According to r2SCAN, tetragonal Nb2TaTiN4 [P4/mmm, #123] (remark: doubtful: it includes the strain energy of another functional's geometry) has a ΔHf of -1.31 eV per atom. At the PBE level, orthorhombic AlBNSb [Pmm2, #25] shows an electronic density of states near the Fermi level (within about 0.2 eV) of 0.256 states/eV per atom and an average vF of 7.066 10⁵ m/s. At the PET-OMat-S (machine-learned potential) level, Al4AsSb3 [Cmmm] (at 6 GPa) shows a volume of 19.7 A^3/atom. According to r2SCAN, a two-dimensional (2D) nanosheet of NbSe2 (isotropic in-plane strain of +1.2%) has a lowest q = 0 optical phonon frequency ν_opt (minus sign if imaginary) of 126.1 cm⁻¹. At the PBE level, tetragonal AlCuTi2 [P4/mmm, #123] (fixed Pt2CuAl cell) shows a calculated Eg of 0.00 eV. According to GFN1-xTB (tight binding), rhombohedral ordered Sn0.2Si0.8C [R3m, #160] (remark: without LO-TO splitting) has a highest optical phonon frequency at Γ of 876 cm⁻¹. According to PBE+D3(BJ), tetragonal Li2NaKSe2 [P4mm, #99] has an arithmetic mean of the Voigt and Reuss shear moduli of 16.29 GPa, a polycrystalline Young's modulus (Hill) of 41.42 GPa, a C11 of 62.78 GPa, a C12 of 9.94 GPa and a C13 of 21.88 GPa. According to rSCAN, BC8 C (+2.4% (110) biaxial strain) has a hole conductivity effective mass (directional harmonic mean) of 0.468 m₀. Experimentally, unstrained C (diamond, Fd-3m) has a hole mass of 1.1 m_e (300 K). At the PET-OMAD-S (machine-learned potential) level, Hf2ZrBC2 [P3m1] shows a C44 of 164.0 GPa. According to PBEsol, FeF3 [Pm-3m] (+1.6% biaxial strain in the (001) plane, other dimensions held) has a magnetization M of 1.24 μ_B/atom. At the LDA level, hexagonal MoSSe [P-6m2, #187] (+1% (0001) biaxial strain) shows a volume of 18.3 A^3/atom. At the SevenNet-0 (machine-learned potential) level, tetragonal BiPtY [P4_2/mmc, #131] (remark: without LO-TO splitting) shows a highest optical phonon frequency at Γ of 172 cm⁻¹. According to PBE, HfZr3Au6In6 [I-42m] (-0.8% biaxial strain in the (001) plane) has an electronic density of states near the Fermi level (within about 0.4 eV) of 0.645 states/eV per atom and a mean in-plane normal stress in the tension-positive convention of -1.185 GPa. According to GLLB-SC, Ta3VO10 [Pm] (+2% biaxial strain in the (001) plane) (remark: doubtful) has an electron effective mass m* of 3.91 m₀. At the HSE06 level, a sheet of SnZnSSe (on the lattice of SnCdSSe) shows a calculated Eg of 1.05 eV. At the r2SCAN level, CsCuCl3 [P63/mmc] shows an electronic density of states near the Fermi level (within about 0.2 eV) of 1.080 states/eV per atom.